PET-OMat-S (machine-learned potential) predicts that a neutral Pt vacancy (site 3 of 3) in La4Pt3Zn (Pmm2) (32-atom cell, from the pure elements) has a formation energy of 2.8 eV.

SevenNet-0 (machine-learned potential) gives a neutral Ni antisite on the Si site (Ni_Si) in CeNi9Si2 (I41/amd) (24-atom cell, from the pure elements) a formation energy of 1.9 eV.

LDA predicts that a neutral vacancy on the Si sublattice (V_Si) in Ti3Cr2Si3 (P63/mcm) (32-atom cell, from the pure elements) (remark: doubtful: it includes the strain energy of another functional's geometry) has a formation energy of 3.8 eV.

r²SCAN gives a neutral vacancy on the Se sublattice (V_Se) (3-fold site) in Pd5Se8 (I-4m2) (26-atom cell, Pd-rich) a formation energy of 0.4 eV.

GGA-PBEsol gives a neutral vacancy on the Ti sublattice (V_Ti) in TiW3 (Fm-3m) (32-atom cell, W-rich) a formation energy of 3.6 eV.

PET-OMat-S (machine-learned potential) predicts that a neutral vacancy on the Cd sublattice (V_Cd) (next to 2 Se and 2 Te) in Cd3Zn2Se4Te (Imm2) (30-atom cell, from the pure elements) has a formation energy of 2.0 eV.

r²SCAN predicts that a neutral Rh-on-Ga antisite (8-fold site) in YRh4CuGa2 (P4/mmm) (32-atom cell, from the pure elements) has a formation energy of 3.6 eV.

LDA gives the neutral B self-interstitial (B_i) in Ga3Al4BN8 (Cm) (48-atom cell, from the pure elements) (remark: doubtful: it includes the strain energy of another functional's geometry) a formation energy of 3.6 eV.

GGA-PBEsol predicts that a neutral Pt vacancy (site 5 of 5) in VPt12Au3 (P4/mmm) (32-atom cell, from the pure elements) has a formation energy of 0.7 eV.

PET-MAD-S 1.6 (machine-learned potential) predicts that a neutral vacancy on the Cu sublattice (V_Cu) (next to 5 Cu and 7 Pt) in Pt2Cu (P3m1) (36-atom cell, Pt-rich) has a formation energy of 0.9 eV.

r2SCAN+D3(BJ)-ATM predicts that a neutral vacancy on the Zn sublattice (V_Zn) (site 8 of 8) in ordered ZnS0.125Se0.875 (P3m1) (48-atom cell, from the pure elements) has a formation energy of 4.2 eV.

HSE gives a neutral vacancy on the Au sublattice (V_Au) in Pd5AuAs (P4/mmm) (28-atom cell, from the pure elements) (remark: doubtful: it includes the strain energy of another functional's geometry) a formation energy of 1.7 eV.